r2SCAN shifted to the HSE06 gap run on BiPdSbO₆ in P3̄1c, trigonal finished: calculated E_onset − Eg = 0.27 eV, photon energy at which the direct absorption coefficient reaches 10 μm⁻¹ = 2.67 eV, direct optical absorption coefficient α at λ = 589 nm = 0.00 per μm, ideal solar cell efficiency for a 0.5 μm thick absorber with direct absorption only = 11.3 %
r2SCAN+rVV10 shifted to the HSE06 gap run on CsK₄AgP₂ in P6₃/mmc, hexagonal finished: calculated E_onset − Eg = 0.60 eV, photon energy at which the direct absorption coefficient reaches 10 μm⁻¹ = 2.23 eV, direct optical absorption coefficient α at λ = 589 nm = 6.0 per μm, ideal solar cell efficiency for a 0.5 μm thick absorber with direct absorption only = 18.5 %
r2SCAN+rVV10 shifted to the HSE06 gap run on Na₃Ce₂AgSe₆ in C2/m, monoclinic finished: calculated E_onset − Eg = 0.10 eV, photon energy at which the direct absorption coefficient reaches 10 μm⁻¹ = 1.72 eV, ideal solar cell efficiency for a 0.5 μm thick absorber with direct absorption only = 28.0 %
r2SCAN+rVV10 shifted to the HSE06 gap run on Tb₄OsBr₄ in C2/c, monoclinic (remark: 4f levels left out) finished: calculated E_onset − Eg = 0.23 eV, photon energy at which the direct absorption coefficient reaches 10 μm⁻¹ = 1.88 eV, direct optical absorption coefficient α at λ = 589 nm = 15 per μm, ideal solar cell efficiency for a 0.5 μm thick absorber with direct absorption only = 27.2 %
r2SCAN+rVV10 shifted to the HSE06 gap run on C16H20AuN4NaO4S6 in P-1 finished: calculated E_onset − Eg = 0.00 eV, photon energy at which the direct absorption coefficient reaches 10 μm⁻¹ = 2.18 eV, direct optical absorption coefficient α at λ = 589 nm = 0.00 per μm, ideal solar cell efficiency for a 0.5 μm thick absorber with direct absorption only = 19.2 %
r2SCAN+rVV10 shifted to the HSE06 gap run on Rb₂ReOCl₅ in I4mm, tetragonal finished: calculated E_onset − Eg = 1.81 eV, photon energy at which the direct absorption coefficient reaches 10 μm⁻¹ = 4.24 eV, direct optical absorption coefficient α at λ = 589 nm = 0.00 per μm, ideal solar cell efficiency for a 0.5 μm thick absorber with direct absorption only = 4.1 %
r2SCAN+U shifted to the HSE06 gap run on Cr₂UTcO₈ in Cmmm, orthorhombic finished: calculated E_onset − Eg = 0.66 eV, photon energy at which the direct absorption coefficient reaches 10 μm⁻¹ = 2.25 eV, direct optical absorption coefficient α at λ = 589 nm = 6.9 per μm, ideal solar cell efficiency for a 0.5 μm thick absorber with direct absorption only = 15.8 %
r2SCAN shifted to the HSE06 gap run on TlBa₂NpO₆ in C2/m, monoclinic finished: calculated E_onset − Eg = 0.33 eV, photon energy at which the direct absorption coefficient reaches 10 μm⁻¹ = 3.23 eV, direct optical absorption coefficient α at λ = 589 nm = 0.00 per μm, ideal solar cell efficiency for a 0.5 μm thick absorber with direct absorption only = 7.1 %
r2SCAN+rVV10 shifted to the HSE06 gap run on Tl₃Cd₂I₇ in Pbam, orthorhombic finished: calculated E_onset − Eg = 0.74 eV, photon energy at which the direct absorption coefficient reaches 10 μm⁻¹ = 3.78 eV, direct optical absorption coefficient α at λ = 589 nm = 0.00 per μm, ideal solar cell efficiency for a 0.5 μm thick absorber with direct absorption only = 2.8 %
r2SCAN shifted to the HSE06 gap + SOC run on Na₃Sr₃BiSb₂ in P6̄2m, hexagonal finished: calculated E_onset − Eg = 0.38 eV, photon energy at which the direct absorption coefficient reaches 10 μm⁻¹ = 1.94 eV, direct optical absorption coefficient α at λ = 589 nm = 14 per μm, ideal solar cell efficiency for a 0.5 μm thick absorber with direct absorption only = 23.5 %
r2SCAN+U shifted to the HSE06 gap run on NaCeCu₂Cl₈ in P1̄, triclinic finished: calculated E_onset − Eg = 0.12 eV, photon energy at which the direct absorption coefficient reaches 10 μm⁻¹ = 0.98 eV, ideal solar cell efficiency for a 0.5 μm thick absorber with direct absorption only = 24.4 %
r2SCAN+rVV10 shifted to the HSE06 gap run on MgCd₄Te₅ in R3m, rhombohedral finished: calculated E_onset − Eg = 0.05 eV, photon energy at which the direct absorption coefficient reaches 10 μm⁻¹ = 2.95 eV, direct optical absorption coefficient α at λ = 589 nm = 3.6 per μm, ideal solar cell efficiency for a 0.5 μm thick absorber with direct absorption only = 25.3 %
r2SCAN+rVV10 shifted to the HSE06 gap run on Na₄LaNp₃Se₈ in R3̄m, rhombohedral finished: calculated E_onset − Eg = 0.19 eV, photon energy at which the direct absorption coefficient reaches 10 μm⁻¹ = 2.25 eV, direct optical absorption coefficient α at λ = 589 nm = 7.0 per μm, ideal solar cell efficiency for a 0.5 μm thick absorber with direct absorption only = 24.5 %
r2SCAN+rVV10 shifted to the HSE06 gap run on CsTl₂PuI₆ in P1, triclinic finished: calculated E_onset − Eg = 0.56 eV, photon energy at which the direct absorption coefficient reaches 10 μm⁻¹ = 4.69 eV, direct optical absorption coefficient α at λ = 589 nm = 0.00 per μm, ideal solar cell efficiency for a 0.5 μm thick absorber with direct absorption only = 4.1 %
r2SCAN+rVV10 shifted to the HSE06 gap run on HgNpSnCl₆ in P312, trigonal finished: calculated E_onset − Eg = 0.10 eV, photon energy at which the direct absorption coefficient reaches 10 μm⁻¹ = 1.72 eV, direct optical absorption coefficient α at λ = 589 nm = 0.00 per μm, ideal solar cell efficiency for a 0.5 μm thick absorber with direct absorption only = 21.9 %
r2SCAN+U shifted to the HSE06 gap run on Na3NiIn2O6 in C2/m finished: calculated E_onset − Eg = 0.09 eV, photon energy at which the direct absorption coefficient reaches 10 μm⁻¹ = 2.87 eV, direct optical absorption coefficient α at λ = 589 nm = 0.00 per μm, ideal solar cell efficiency for a 0.5 μm thick absorber with direct absorption only = 9.7 %
r2SCAN+rVV10 shifted to the HSE06 gap run on RbLiHgTe2 in I-4m2 finished: calculated E_onset − Eg = 0.09 eV, photon energy at which the direct absorption coefficient reaches 10 μm⁻¹ = 2.37 eV, direct optical absorption coefficient α at λ = 589 nm = 6.3 per μm, ideal solar cell efficiency for a 0.5 μm thick absorber with direct absorption only = 30.1 %
r2SCAN shifted to the HSE06 gap run on Na₂MnN₂ in Ibam, orthorhombic finished: calculated E_onset − Eg = 0.64 eV, photon energy at which the direct absorption coefficient reaches 10 μm⁻¹ = 2.81 eV, direct optical absorption coefficient α at λ = 589 nm = 0.00 per μm, ideal solar cell efficiency for a 0.5 μm thick absorber with direct absorption only = 7.3 %
r2SCAN shifted to the HSE06 gap run on AcPuN₃ in C2/m, monoclinic finished: calculated E_onset − Eg = 0.14 eV, photon energy at which the direct absorption coefficient reaches 10 μm⁻¹ = 2.39 eV, direct optical absorption coefficient α at λ = 589 nm = 7.9 per μm, ideal solar cell efficiency for a 0.5 μm thick absorber with direct absorption only = 25.4 %
r2SCAN shifted to the HSE06 gap run on Li₄RhZrO₆ in C2, monoclinic finished: calculated E_onset − Eg = 0.04 eV, photon energy at which the direct absorption coefficient reaches 10 μm⁻¹ = 1.91 eV, direct optical absorption coefficient α at λ = 589 nm = 29 per μm, ideal solar cell efficiency for a 0.5 μm thick absorber with direct absorption only = 18.2 %
r2SCAN+U shifted to the HSE06 gap run on La₂ZnNiO₆ in R3̄, rhombohedral finished: calculated E_onset − Eg = 0.53 eV, photon energy at which the direct absorption coefficient reaches 10 μm⁻¹ = 2.87 eV, direct optical absorption coefficient α at λ = 589 nm = 0.00 per μm, ideal solar cell efficiency for a 0.5 μm thick absorber with direct absorption only = 7.1 %
r2SCAN+rVV10 shifted to the HSE06 gap run on KCdAs in P4/nmm finished: calculated E_onset − Eg = 0.07 eV, photon energy at which the direct absorption coefficient reaches 10 μm⁻¹ = 2.24 eV, direct optical absorption coefficient α at λ = 589 nm = 9.1 per μm, ideal solar cell efficiency for a 0.5 μm thick absorber with direct absorption only = 26.9 %
r2SCAN+rVV10 shifted to the HSE06 gap run on Au₂SbS₂ in C2/m, monoclinic finished: calculated E_onset − Eg = 0.38 eV, photon energy at which the direct absorption coefficient reaches 10 μm⁻¹ = 2.39 eV, direct optical absorption coefficient α at λ = 589 nm = 4.7 per μm, ideal solar cell efficiency for a 0.5 μm thick absorber with direct absorption only = 21.0 %
r2SCAN shifted to the HSE06 gap run on Mg₂VNi₃Sb₃ in Cc, monoclinic finished: calculated E_onset − Eg = 0.28 eV, photon energy at which the direct absorption coefficient reaches 10 μm⁻¹ = 1.01 eV, direct optical absorption coefficient α at λ = 589 nm = 64 per μm, ideal solar cell efficiency for a 0.5 μm thick absorber with direct absorption only = 16.0 %
r2SCAN shifted to the HSE06 gap run on tantalum dioxide in I4₁/a, tetragonal finished: calculated E_onset − Eg = 0.25 eV, photon energy at which the direct absorption coefficient reaches 10 μm⁻¹ = 1.74 eV, direct optical absorption coefficient α at λ = 589 nm = 24 per μm, ideal solar cell efficiency for a 0.5 μm thick absorber with direct absorption only = 24.5 %
r2SCAN shifted to the HSE06 gap run on Sr₂UVS₆ in P1̄, triclinic finished: calculated E_onset − Eg = 0.31 eV, photon energy at which the direct absorption coefficient reaches 10 μm⁻¹ = 2.05 eV, direct optical absorption coefficient α at λ = 589 nm = 15 per μm, ideal solar cell efficiency for a 0.5 μm thick absorber with direct absorption only = 20.4 %
r2SCAN shifted to the HSE06 gap run on PbCuSF in P4/nmm, tetragonal finished: calculated E_onset − Eg = 0.40 eV, photon energy at which the direct absorption coefficient reaches 10 μm⁻¹ = 2.50 eV, direct optical absorption coefficient α at λ = 589 nm = 0.00 per μm, ideal solar cell efficiency for a 0.5 μm thick absorber with direct absorption only = 13.2 %
r2SCAN+rVV10 shifted to the HSE06 gap run on Ag₂OsBr₆ in R3̄, rhombohedral finished: calculated E_onset − Eg = 0.02 eV, photon energy at which the direct absorption coefficient reaches 10 μm⁻¹ = 1.28 eV, direct optical absorption coefficient α at λ = 589 nm = 31 per μm, ideal solar cell efficiency for a 0.5 μm thick absorber with direct absorption only = 32.8 %
r2SCAN+rVV10 shifted to the HSE06 gap run on Si₃H in R3̄m, rhombohedral finished: calculated E_onset − Eg = 1.77 eV, photon energy at which the direct absorption coefficient reaches 10 μm⁻¹ = 3.32 eV, direct optical absorption coefficient α at λ = 589 nm = 0.0093 per μm, ideal solar cell efficiency for a 0.5 μm thick absorber with direct absorption only = 1.7 %
r2SCAN+rVV10 shifted to the HSE06 gap run on Cs₂KScSb₂ in Ibam, orthorhombic finished: calculated E_onset − Eg = 0.02 eV, photon energy at which the direct absorption coefficient reaches 10 μm⁻¹ = 2.28 eV, direct optical absorption coefficient α at λ = 589 nm = 7.2 per μm, ideal solar cell efficiency for a 0.5 μm thick absorber with direct absorption only = 26.3 %
r2SCAN+rVV10 shifted to the HSE06 gap run on C₂₀H₁₈N₂O₆ in P1̄, triclinic finished: calculated E_onset − Eg = 0.10 eV, photon energy at which the direct absorption coefficient reaches 10 μm⁻¹ = 0.87 eV, ideal solar cell efficiency for a 0.5 μm thick absorber with direct absorption only = 14.7 %
r2SCAN shifted to the HSE06 gap run on La₂AgCuO₂Se₂ in P4̄m2, tetragonal finished: calculated E_onset − Eg = 0.06 eV, photon energy at which the direct absorption coefficient reaches 10 μm⁻¹ = 3.17 eV, direct optical absorption coefficient α at λ = 589 nm = 0.00 per μm, ideal solar cell efficiency for a 0.5 μm thick absorber with direct absorption only = 13.2 %